Simulation summary

1. HfS₂ [Pa3̄]: vdW-DF2 mean atomic volume 22 Å3/atom
2. LiInB₂Si₂ [P3̄m1], at 3 gigapascals: GGA-PBE mean atomic volume 14 Å3/atom